Calculated properties

formula & space group & system & method & remark & ³⁵Cl isotropic hyperfine coupling constant [MHz] & b(³⁵Cl) (with A∥ = a + 2b) [MHz] \\
\hline
monoclinic ZrO2 & #14 & Cl_O–Sc_Zr, charge +1, spin 1/2, on the O site with 3 Zr at a mean 2.09 Å, about C1 symmetry, nucleus: Cl with 3 O at 2.40 to 2.73 Å, 1 Sc at 2.41 Å and 3 Zr at 2.54 to 3.09 Å, part of the defect, 2.4 Å from the atom with the most spin & DD-PBE0 on HSE06 geometries & this charge is never the stable one; the isotropic part lacks core polarization & 64.4 & 23.9 \\
beta-Ga2O3 & - & Cl_O–Li_Ga, charge 0, spin 1/2, on the Ga site with 4 O at a mean 1.84 Å and the O site with 3 Ga at a mean 1.91 Å, about C1 symmetry, nucleus: Cl with 1 Li at 2.27 Å and 2 Ga at 2.33 to 2.35 Å, part of the defect, 3.01 Å from the atom with the most spin & HSE06 & the isotropic part lacks core polarization; in a test radical the isotropic part was over 25% off the all-electron value & 1.95 & 2.64 \\
4H-SiC & #186 & Cl_C–Ti_Si, 4H polytype, charge 0, spin 1/2, on the quasi-cubic site of C and the quasi-cubic site of Si, about Cs symmetry, nucleus: Cl with 2 Si at 2.22 to 2.24 Å and 1 Ti at 2.41 Å, part of the defect, 2.41 Å from the atom with the most spin & HSE06 & the ground state is unsure; the isotropic part lacks core polarization; in a test radical the isotropic part was over 25% off the all-electron value & -5.42 & -0.70 \\